At the Boltzmann equation in r2SCAN level, K3AuS2 (R-3c) (temperature: 30) shows an orientation-averaged phonon thermal conductivity at 30 K from r²SCAN Boltzmann transport calculations of 51.23 W/(m·K), a r2SCAN BTE phonon thermal conductivity κ$_{ph}$ in the direction of poorest heat conduction at 30 K of 47.33 W/(m·K), a ratio of largest to smallest principal lattice thermal conductivity at 30 K from the phonon Boltzmann equation at the r²SCAN level of 1.25, an average frequency-normalised phonon linewidth at 30 K (Boltzmann transport, r2SCAN) of 0.09 % and a ratio of coherence conductivity κ$_c$ to total lattice thermal conductivity κ$_L$ at 30 K (BTE with the r2SCAN functional) of 0.03 %.